r²SCAN run on Co1 Ni2 (P-3m1), (0001) facet, film thickness 12.0 Å finished: theoretical band gap = 0.00 eV
PET-OMat-S (machine-learned potential) run on FeCo2Pt (I-4m2) (remark: without LO-TO splitting) finished: top optical phonon = 230 cm-1